Simulation summary

With r2SCAN, we obtain for LaYMg2 (P4/mmm) a formation energy of -0.11 eV/atom. With r2SCAN, we obtain for DyNiSb2 (P4/nmm) a formation energy of -0.76 eV/atom. With r2SCAN, we obtain for In₂LaCa₃ (Pmc2₁, No. 26) a formation energy of -0.48 eV/atom. With r2SCAN, we obtain for Ga₂InRhSc₄ (R3̄m, No. 166) a formation energy of -0.68 eV/atom. Calculations on TiNpBa₂O₆ (Fm3̄m, No. 225) with r2SCAN+U yield a formation energy of -3.42 eV/atom. Calculations on Sn6As2TeS3 (C2/m) with r2SCAN+rVV10 yield a formation energy of -0.25 eV/atom. With r2SCAN, we obtain for Ag₆LaSr₂ (P6/mmm, No. 191) a formation energy of -0.27 eV/atom. With r2SCAN+rVV10, we obtain for KAgZn2Cl6 (C2/c) a formation energy of -1.43 eV/atom. Calculations on C₄H₄N₂OS (P2₁/c, No. 14) with r2SCAN+rVV10 yield a formation energy of -0.25 eV/atom. Calculations on Rh₂CaSrN₂ (P4̄m2, No. 115) with r2SCAN yield a formation energy of -0.69 eV/atom. With r2SCAN+rVV10, we obtain for RbAgTe (P63/mmc) a formation energy of -0.75 eV/atom. Calculations on C14H18HgI2N2 (P-1) with r2SCAN+rVV10 yield a formation energy of -0.10 eV/atom.